Calculated properties

* fourth transition state in the aqueous cleavage of the Si-P bond of SiF3-PH2 (a cluster model of phosphorus-doped silicon) by HF, 3 further explicit waters, etchant at 1 mol/L, associative path; at this point: Si-P breaks and H transfer: B3LYP-D4/C-PCM Si-P distance (bond to the leaving group) 2.938 Å, magnitude of the imaginary frequency 54 cm-1
* first transition state in the aqueous cleavage of the Si-P bond of Si(OH)3-PH2 (a cluster model of phosphorus-doped silicon) by HF2⁻, 3 further explicit waters, etchant at 1 mol/L, associative path; at this point: Si-F forms: B3LYP-D4/C-PCM Si-P distance (bond to the leaving group) 2.256 Å, magnitude of the imaginary frequency 123 cm-1, Si-F distance (forming bond) 2.207 Å, angle between the forming bond and the bond to the leaving group 80 degrees